otherwise adsorbate-free GaN(10-10) surface, reaction OH* → O* + H* (decomposition of an adsorbed fragment; the group's H moves to a surface N atom that is three or more bonds from its site, and its O atom bonds to a surface Ga atom that is two bonds from its site) at two bonded surface atoms (Ga-OH and N-H), lateral cell area of 1.32 nm² | rev-vdW-DF2//r2SCAN+rVV10 (remark: not checked against measurements) | energy of reaction: 0.71 eV | ΔE_r to the product at the lowest-energy site found: 0.27 eV
Ti(NH)Br* → Ti(HBr)N* on N/Ti-terminated TiN(100) | rev-vdW-DF2 (remark: this method puts whole depositions too far uphill) | energy change of the surface reaction, each species adsorbed on its own: 3.02 eV
Ge(100)-(2×1), with one H on each dimer atom, reaction Ge-H* + SiH2Cl2 → Ge-Cl* + SiH3Cl, 1.28 nm² cell | r2SCAN+rVV10 (remark: not checked against measurements) | reaction energy before product desorption, relative to the separated reactants: -0.11 eV | reaction energy including product desorption, relative to the separated reactants: 0.17 eV | by-product desorption energy: 0.28 eV
the reaction Al(CH3CH(CH2)CH3)Cl2* → AlCl2* + CH3CH(CH2)CH3* on Al/Ir-terminated IrAl(110) | r2SCAN+rVV10//rev-vdW-DF2 (remark: this method puts whole depositions too far uphill) | energy change of the surface reaction, each species adsorbed on its own: -0.27 eV
Si(100)-(2×1) with Cl-Si-Si-Cl surface dimers (one Cl per dimer atom), reaction Cl* + SiHCl3 → H* + SiCl4, slab cell with a surface area of 1.18 nm² | r2SCAN+rVV10 (remark: not checked against measurements) | reaction energy before product desorption, relative to the separated reactants: -0.32 eV | reaction energy including product desorption, relative to the separated reactants: -0.01 eV | by-product desorption energy: 0.31 eV
conversion of cyclo[C(CH2CH3)(SiCl3)CHCHCHCH]* to cyclo[C(CH2CH3)(SiCl2)CHCHCHCH]* + Cl* over IrSi(011) (Si-terminated, axes chosen so that b < a < c) | r2SCAN+rVV10//rev-vdW-DF2 (remark: not checked against measurements) | energy change of the surface reaction, each species adsorbed on its own: -1.98 eV
non-crystalline Al2O3 with 7.2 surface OH groups per square nanometer, reaction O-H* + Mo(NtBu)2(NMe2)2 → O-Mo(NtBu)2(NMe2)* + HNMe2 (Mo(NtBu)2(NMe2)2 = bis(tert-butylimido)bis(dimethylamido)molybdenum), slab cell with a surface area of 2.22 nm² | HSE06-D3(BJ)//r2SCAN+rVV10 (remark: not checked against measurements; one patch of a glass that a learned potential made; the path is probably at a poor site; the slab has a lower form) | reaction energy before product desorption, relative to the separated reactants: -1.40 eV | reaction energy including product desorption, relative to the separated reactants: -0.33 eV | by-product desorption energy: 1.07 eV
borophosphosilicate glass with three B and two P to 14 Si (modelled as Si28B6P4O75), reaction P=O + HF → P(F)-OH of one molecule with one P=O bond, at one 1.46 Å bond picked for a low transition state and for a low product, with the attacked P bonded to 4 O, and the double bond's O to 1 P | r2SCAN on r2SCAN+rVV10 geometries (remark: the same calculation in r2SCAN+rVV10 missed its lab check on reaction energies; the glass is a bond-switching model) | ΔE_rxn (vs. free molecule + empty glass, negative = favourable): -0.43 eV
non-crystalline TiO2 with 4.1 surface OH groups per square nanometer, reaction O-H* + HfCl4 → O-HfCl3* + HCl at a full inhibitor layer of butylphosphonic acid (bound by BuPO3H2 + OH* → PC4H10O3* + H2O; 3.4 per nm²), less one molecule per cell,, slab cell with a surface area of 1.46 nm² | HSE06-D3(BJ)//r2SCAN+rVV10 (remark: not checked against measurements; one patch of a glass that a learned potential made; the reference layer relaxed to a lower form) | reaction energy including product desorption, relative to the separated reactants: 1.10 eV
F-covered monoclinic HfO2(-111), 18.3 F atoms/nm², ligand transfer F* + AlCl3 → Cl* + AlFCl2, which hands Cl to a top Hf atom (originally bonded to 5 F and 3 O), A = 1.31 nm² per surface cell | RPBE//r2SCAN+rVV10 (remark: not checked against measurements; other bonds change too; the starting site has a lower form; the surface is metastable, as it has a lower form) | reaction energy at infinite separation of both reactants and products: 0.31 eV
surface reaction SiF3N(CH3)2* → SiF2N(CH3)2* + F* on the Ni-terminated δ-Ni2Si(100) surface (axes b < a < c) | r2SCAN+rVV10//rev-vdW-DF2 (remark: not checked against measurements) | energy change of the surface reaction, each species adsorbed on its own: -0.05 eV
Ru(0001) with a terrace Cl coverage of 4.0 nm⁻², etch step *RuO2 + *Cl → RuO2Cl(g) (the Ru is an adatom, and takes Cl from the terrace), A = 1.01 nm² per surface cell | RPBE//r2SCAN+rVV10 (remark: not checked against measurements) | ΔE_rxn before desorption of the products: 0.26 eV | ΔE_rxn with the product adsorbed in its lowest-energy form found: 0.19 eV
protonation of adsorbed acac by NH3* to form Hacac* and NH2* on Ni(111), Hacac: acetylacetone (enol), acac: acetylacetonate | optB88-vdW//rev-vdW-DF2 (remark: not checked against measurements) | energy change of the surface reaction, each species adsorbed on its own: 0.51 eV
amorphous Si2N2O substrate exposing 1.7 NH2, 3.4 OH and 3.4 NH sites per square nanometer, reaction N-H* + PH2(tBu) → N-PH(tBu)* + H2 (PH2(tBu) = (tert-butyl)phosphine), slab cell with a surface area of 1.18 nm² | ωB97M-V//r2SCAN+rVV10 (remark: not checked against measurements; its edge-sharing tetrahedra may be unusually reactive; one patch of a glass that a learned potential made; the gaseous product is hardly bound there; the slab has a lower form) | reaction energy before product desorption, relative to the separated reactants: -0.01 eV
reaction of adsorbed HCOOH with adsorbed Cl to give adsorbed HCOO and adsorbed HCl on Mo(110) pre-covered with 5.3 Cl atoms per nm², lateral cell area: 1.12 nm² | optB88-vdW//rev-vdW-DF2 (remark: not checked against measurements; the layer rearranges into a higher form than its reference, and a lower one may exist; an adsorbed state may be short-lived) | energy change of the surface reaction, each species adsorbed on its own: 0.57 eV
the reaction MoO2Br2* + SiCl3* → MoO2Br* + SiBrCl3* on Si-terminated tetragonal MoSi2(112) | RPBE//rev-vdW-DF2 (remark: this method puts whole depositions too far uphill; the surface itself rearranges) | energy change of the surface reaction, each species adsorbed on its own: 0.09 eV
non-crystalline SiO2 with 4.1 surface OH groups per square nanometer, reaction O-H* + HfCp2Cl2 → O-Hf(C5H5)2Cl* + HCl (HfCp2Cl2 = dichlorobis(cyclopentadienyl)hafnium) at a full inhibitor layer of bis(dimethylamino)dimethylsilane (bound by SiMe2(NMe2)2 + H* → SiC4H12N* + C2H7N; 2.1 per nm²), slab cell with a surface area of 1.45 nm² | ωB97M-V//r2SCAN+rVV10 (remark: not checked against measurements; one patch of a glass that a learned potential made; the slab has a lower form) | reaction energy before product desorption, relative to the separated reactants: 0.58 eV | reaction energy including product desorption, relative to the separated reactants: 0.77 eV
bare W(110), reaction Zr(NMe2)4 → Zr(NMe2)3* + NMe2* (Zr(NMe2)4 = tetrakis(dimethylamido)zirconium) at a full inhibitor layer of acetic acid (bound by AcOH → C2H3O2* + ½ H2; 7.4 per nm²), less one molecule per cell,, 1.48 nm² cell | optB88-vdW//r2SCAN+rVV10 (remark: not checked against measurements; the inhibitors move aside, over an unknown barrier) | reaction energy before product desorption, relative to the separated reactants: 1.08 eV
otherwise H-terminated GaN(0001) with one Sc atom substituted at the nearest equivalent top-layer site not bonded to the reaction site, reaction NH2* + H* → NH3(g) (recombinative desorption) at two neighbouring top atoms (Ga-NH2 and Ga-H), H-covered to 0.75 monolayer, 1.05 nm² periodic surface cell | RPBE//r2SCAN+rVV10 (remark: not checked against measurements; the surface rearranged as it relaxed) | reaction energy ΔE_r to the isolated products: 2.11 eV | energy of reaction to the adsorbed products (desorption not included): 1.72 eV | product desorption energy: 0.39 eV
the reaction Al(CH3CH(CH2)CH3)2(CH3O)* → Al(CH3CH(CH2)CH3)(CH3O)* + CH3CH(CH2)CH3* on Al-terminated Al3Ta(110) | rev-vdW-DF2 (remark: this method puts whole depositions too far uphill; a bond is so stretched that an adsorbate may be little more than its pieces) | energy change of the surface reaction, each species adsorbed on its own: 0.20 eV
TiSi2(131) surface step SiHBr2(ad) → SiHBr(ad) + Br(ad) (Strukturbericht C54, Si/Ti-terminated, cell edges a < b < c) | rev-vdW-DF2 (remark: not checked against measurements) | energy change of the surface reaction, each species adsorbed on its own: -0.81 eV
CH3CH* → CH2CH* + H* on the Ni/Si-terminated NiSi(010) surface (lattice parameters b < a < c) | r2SCAN+rVV10//rev-vdW-DF2 (remark: not checked against measurements) | energy change of the surface reaction, each species adsorbed on its own: -0.05 eV
the reaction Al(iPr-amd)* → Al* + iPr-amd* on Cu(111), iPr-amd: N,N'-diisopropylacetamidinate | rev-vdW-DF2 (remark: this method puts whole depositions too far uphill) | energy change of the surface reaction, each species adsorbed on its own: 1.78 eV
the reaction Al(C2H5)2(acac)* → Al(C2H5)2* + acac* on Al-terminated RuAl(100), acac: acetylacetonate | rev-vdW-DF2 (remark: this method puts whole depositions too far uphill) | energy change of the surface reaction, each species adsorbed on its own: 1.58 eV
the reaction cyclo[C(CHCH3)CHCHCHCH]* → cyclo[C(CHCH2)CHCHCHCH]* + H* on Rh(111) | r2SCAN+rVV10//rev-vdW-DF2 (remark: not checked against measurements; the slab's lower magnetic state isn't used) | energy change of the surface reaction, each species adsorbed on its own: -0.24 eV
Al(CH3CH(CH2)CH3)3I* decomposition to Al(CH3CH(CH2)CH3)3* + I* on the Al termination of Al3Ti(110) | r2SCAN+rVV10//rev-vdW-DF2 (remark: this method puts whole depositions too far uphill) | energy change of the surface reaction, each species adsorbed on its own: -0.19 eV
elementary step SiH2N(CH3)2* → N(CH3)2* + SiH2* on the Ru/Si-terminated (110) surface of RuSi in the CsCl structure type | rev-vdW-DF2 (remark: not checked against measurements) | energy change of the surface reaction, each species adsorbed on its own: 1.01 eV
the reaction Nb(CH3NCH2)(N(CH3)2)4* → Nb(N(CH3)2)4* + CH3NCH2* on Si-terminated NbSi2(10-12) | optB88-vdW//rev-vdW-DF2 (remark: this method puts whole depositions too far uphill) | energy change of the surface reaction, each species adsorbed on its own: -1.24 eV
a-Si3N4 slab terminated by NH2 (4.3 nm⁻²) and NH (4.3 nm⁻²), reaction N-H* + MoO2Cl2 → N-MoO2Cl* + HCl at a full inhibitor layer of benzoic acid (bound by PhCOOH + NH2* → C7H5O2* + NH3; 4.3 per nm²), less one molecule per cell,, slab cell with a surface area of 1.16 nm² | HSE06-D3(BJ)//r2SCAN+rVV10 (remark: not checked against measurements; its edge-sharing tetrahedra may be unusually reactive; one patch of a glass that a learned potential made; the slab has a lower form) | reaction energy before product desorption, relative to the separated reactants: 0.08 eV | reaction energy including product desorption, relative to the separated reactants: -0.06 eV
bare Co(0001) surface, reaction [C2H5O]* + MoO2Cl2 → Cl* + [C2H5O]MoO2Cl at a full inhibitor layer of ethanol (bound by EtOH → C2H5O* + ½ H2; 5.4 per nm²), slab cell with a surface area of 1.47 nm² | r2SCAN+rVV10 (remark: not checked against measurements; the separated products may be too high) | reaction energy including product desorption, relative to the separated reactants: -0.21 eV
surface dissociation step C2H2* + * → CHC* + H* on Al/Rh-terminated RhAl(110) | r2SCAN+rVV10//rev-vdW-DF2 (remark: not checked against measurements) | energy change of the surface reaction, each species adsorbed on its own: 0.45 eV
clean Si0.75Ge0.25(001)-(2×1) strained to Si (−1.0%), reaction Ge (adatom) + Si (top layer) → Ge (top layer) + Si (adatom) (an adatom's exchange into the top layer), lateral cell area of 2.36 nm² | r2SCAN+rVV10 (remark: not checked against measurements; one random arrangement of the alloy) | energy of reaction: 0.27 eV